Computed values

r²SCAN+rVV10 gives initially bare tetragonal SrTiO3(001), SrO-ended, after adsorbing 5.0 HBr per nm² (1.21 nm² cell) (remark: a rebuilt layer, which a real surface needn't reach) a vacuum level shift relative to the unmodified surface, referenced to the electrostatic potential deep in the slab of 2.89 eV.
HSE06//r²SCAN+rVV10 gives initially bare 4H-SiC(11-20), after adsorbing 0.9 HBr per nm² (1.07 nm² cell) (remark: r2SCAN+rVV10 missed its lab check on level shifts) a vacuum level shift relative to the unmodified surface, referenced to the electrostatic potential deep in the slab of 0.12 eV.